Computed values

When the band of the bend of OH bonded to Si (mixed with the bend of CH bonded to two C and Hf; Si-O stretch of O bonded to Hf and Si; the higher in wavenumber of 2 such; one mode per cell) at the reacting site after the step O-H* + Hf(MeCp)2Me(OMe) → O-Hf(MeCp)2(OMe)* + CH4 on α-cristobalite SiO2(101) with 4.9 single silanols per nm² (1.6 nm² cell) is calculated with r²SCAN+rVV10 (remark: the product may have lower forms), the share of the named motion in the band is 37 %.